Computed values

HgGeSe (1 0 0) surface [Pmn2$_{1}$, orthorhombic], 7.8 Å film / HLE17 / conduction band minimum below the vacuum level 4.82 eV
L12 TiIr3 [Pm-3m] / MS-PBEl / density of states N(E) averaged over approximately E$_{F}$ ± 0.4 eV 0.706 states/eV per atom
MgScCuZn (1 1 0) surface [F$\bar{4}$3m, cubic], 6.8 Å film / v2-sregTM / vacuum work function 3.95 eV
RuRhCoAl (11$\bar{2}$0) surface [P3m1, trigonal], 5.4 Å film / r2SCAN / γ$_{surf}$ 2.28 J m⁻²
La2AsSe [P4/mmm], (110) surface, 15.2 Å film / HISS (remark: doubtful: it includes the strain energy of another functional's geometry) / γ$_{surf}$ 0.59 J m⁻²
In3GaTe4 [R-3m], (11-20) surface, 4.3 Å film / HSE06 / calculated smallest valence-to-conduction band gap at the same k-point 1.069 eV
magnesium boron nitride (0001) surface [P6$_{3}$/m, hexagonal], 11.2 Å film / r2SCAN+D4 / ionization potential (IP) 5.01 eV
Ir$_{5}$CoAl$_{4}$ [P4/mmm, tetragonal] / PET-OMat-S (machine-learned potential) / atomic volume 13.6 Å³/atom